According to r2SCAN, the BaCd$_{2}$ (110) surface (Imma, No. 74) (thickness t = 11.0 Å) has a WF of 2.88 eV.
At the r2SCAN+D3(BJ)-ATM level, the (11-20) surface of Li2Nb2Se3S (P3m1) (8.6 Å film) shows a VBM depth below vacuum of 4.47 eV.
At the HSE06 level, the Nb$_{2}$Ru$_{6}$TaTi$_{3}$ (10$\bar{1}$0) surface (P$\bar{3}$m1, No. 164) (thickness t = 7.6 Å) shows a WF of 3.64 eV.
According to r2SCAN, the SeTe$_{2}$Y$_{3}$ (110) surface (I4/mmm, No. 139) (thickness t = 11.8 Å) has a WF of 3.01 eV.
According to HSE06, the (110) surface of Pd8AuIn2 (C2/m) (7.7 Å film) has a calculated band gap E$_{g}$ of 0.00 eV.
According to r2SCAN, a neutral gallium monovacancy (next to 4 P) in Ga$_{2}$NP (P$\bar{4}$m2, No. 115) (relative to the pure elements, supercell of 32 atoms) (remark: doubtful) has a defect formation energy of 3.28 eV.
At the r2SCAN+SOC level, Ag substituting for Au in ZrPd9Au2 (P4/mmm) (1 in 4) shows a density of states within about 0.4 eV of the Fermi energy of 0.791 states/eV per atom.
At the LDA level, iron incorporated on the silicon sublattice (site 4 of 4) in silicon dioxide (P1, No. 1) (1 of 8 replaced) shows a total spin magnetic moment of the cell of 4 μ_B and a largest local magnetic moment (spin contribution) of 2.985 μ_B.
According to rVV10, germanium incorporated on the antimony sublattice in As$_{2}$BiSb (R3m, No. 160) (1 of 7 replaced) has a density of states within about 0.4 eV of the Fermi energy of 0.194 states/eV per atom.
At the HSE06 level, platinum incorporated on the iron sublattice (14-fold site) in Al$_{3}$B$_{2}$Fe$_{4}$ (P4/mmm, No. 123) (1 of 16 replaced) shows a substitution energy of -1.63 eV.
According to vdW-DF2, an atomically thin sheet of F$_{2}$O$_{6}$P$_{2}$Zr (P$\bar{3}$m1, No. 164) (1-layer-thick film) has a VBM depth below vacuum of 8.35 eV.
At the PBEsol+SOC level, the Co$_{8}$N (111) surface (Fm$\bar{3}$m, No. 225) (thickness t = 4.1 Å) shows a density of states within about 0.2 eV of the Fermi energy of 0.955 states/eV per atom, a largest local magnetic moment (spin contribution) of 1.872 μ_B and a highest atom-resolved orbital moment m$_{L}$ in absolute value of 0.096 μ_B.